Calculated properties

Sr3AsSb (Pmmn, #59)
functional: PBEsol+D3
hole mass (harmonic mean over directions): 0.754 m_e
shear modulus (Hill average): 21.10 GPa
Young's modulus (Hill average): 53.34 GPa
Poisson's ratio (Hill average): 0.264
longitudinal speed of sound in a polycrystal: 3.809 km/s
transverse speed of sound in a polycrystal: 2.157 km/s

In2Te5(II) (C2/c), sheet, 2 layers
functional: rVV10
hole mass (harmonic mean over directions): 0.929 m_e

AsSBr (P21/m, #11)
functional: r²SCAN+D3(BJ)-ATM
hole mass (harmonic mean over directions): 1.168 m_e

ordered Cd0.6Zn0.4Te0.8Se0.2 (Cm, #8)
functional: r2SCAN
hole mass (harmonic mean over directions): 0.227 m_e
shear modulus (Hill average): 17.78 GPa
Young's modulus (Hill average): 47.19 GPa
energy of mixing from Cd3Zn2Se5 and Cd3Zn2Te5 in the Cm structure: 13.82 meV/atom
Poisson's ratio (Hill average): 0.327
longitudinal speed of sound in a polycrystal: 3.496 km/s